DFT results

We ran optB88-vdW on rev-vdW-DF2 geometries on an ordered monolayer of the carboxylic acid C7H6O2 (R-COOH → RCOO* + ½ H2, R = phenyl) on pristine Al(111) (remark: this kind of calculation missed its lab check) and found that its packing density with the lowest energy per molecule among 3.63, 4.15 and 4.84 is 4.84 molecules/nm².

When an ordered monolayer of the thiol C11H24OS (R-SH → RS* + ½ H2, R = 11-hydroxyundecyl) on pristine Rh(111) is calculated with BEEF-vdW on rev-vdW-DF2 geometries (remark: this kind of calculation missed its lab check), the packing density with the lowest energy per molecule among 4.02, 4.6 and 5.36 is 4.02 molecules/nm².

When an ordered monolayer of the carboxylic acid C13H10O2 (R-COOH → RCOO* + ½ H2, R = biphenyl-4-yl) on pristine Co(0001) is calculated with BEEF-vdW on rev-vdW-DF2 geometries (remark: this kind of calculation missed its lab check), the packing density with the lowest energy per molecule among 3.17, 3.81 and 4.76 is 3.81 molecules/nm².

We ran optB88-vdW on rev-vdW-DF2 geometries on an ordered monolayer of the phosphonic acid C18H39O3P (R-PO(OH)2 → RPO3H* + ½ H2, R = octadecyl) on bare (110) surface of NiAl (remark: this kind of calculation missed its lab check) and found that its coverage Γ with the lowest energy per adsorbed molecule (3.46 or 4.33) is 4.33 molecules/nm².